First-principles data

MnZnO3 [R32], Pr_Mn defect, 1 in 8 by PBEsol => ΔE_sub -3.4 eV
Co3Zn2O8 [P63mc], Cu_Zn defect (4-fold site), 1 in 4 by r²SCAN (remark: doubtful) => ΔE_sub 2.2 eV